crystal	space group	theory	largest atomic magnetic moment [Bohr magnetons]	saturation magnetisation μ_0M_s [T]	magnitude of the spin polarization at the Fermi level [%]	energy of the lowest non-ferromagnetic order relative to the ferromagnetic state [meV per magnetic atom]
Pb2IrO4	Pbam	r2SCAN meta-GGA	0.32	0.00	0.00	-11